Computed values

gaseous Cu(acac)(NMe3)⁺ (doublet, cation of: (acetylacetonato)(trimethylamine)copper) was studied in ωB97X-D3(BJ), where its stockholder (Hirshfeld) charge on Cu equals 0.70 e, its net Hirshfeld charge on the acetylacetonato ligand equals -0.06 e, its Hirshfeld fragment charge of NMe3 equals 0.36 e, its unpaired spin population on copper from Hirshfeld analysis equals 0.66, its Hirshfeld spin density on the acetylacetonate ligand equals 0.28 and its Hirshfeld α−β population on the NMe3 ligand equals 0.06.